Cl6Na2PbSr [R3, #146], shear strain of +1.12% between the [11-20] and [1-100] directions
functional: WC
computed smallest direct gap: 4.253 eV

Li4N2Sr [I41/amd, #141]
functional: r²SCAN0
computed smallest direct gap: 3.044 eV

ordered Zr0.5Ti0.5PtSi [P-4m2, #115], (100) biaxial strain, ε = -2.4%
functional: B1WC
computed smallest direct gap: 1.921 eV

4H-tin disulfide, external pressure of 1.5 GPa
functional: HSE06+D3(BJ)
computed smallest direct gap: 2.336 eV
lab value: SnS2 (CdI2 type, P-3m1) at ambient pressure: smallest direct gap 2.88 eV (single crystal, forbidden direct transitions, optical absorption)

ordered CuIn0.5Al0.5S2 [I-42m, #121]
functional: HSE12s
computed smallest direct gap: 2.071 eV

Cd4HgS6Zn [P3m1, #156]
functional: r²SCAN+SOC
computed smallest direct gap: 1.056 eV

cristobalite-type NOP [I212121, #24]
functional: SCAN
computed smallest direct gap: 6.249 eV

NaRbS2Zn [P3m1, #156]
functional: LDA
computed smallest direct gap: 0.830 eV

CdO [P63mc]
functional: TASK
computed smallest direct gap: 0.895 eV
lab value: CdO (Fm-3m): smallest direct gap 2.29 eV (polycrystal, Burstein-shifted, degenerate n-type, 0.9-1.6e20 electrons per cm3, photocurrent quantum-yield spectra)

K2PtSe2 [Immm, #71]
functional: HSE06
computed smallest direct gap: 2.617 eV

InAlS3 [R3m], +2.25% biaxial strain in the (0001) plane, other dimensions held
functional: r²SCAN+D4
computed smallest direct gap: 2.252 eV

ScAlN2 [Pmc21]
functional: HSE06
computed smallest direct gap: 3.305 eV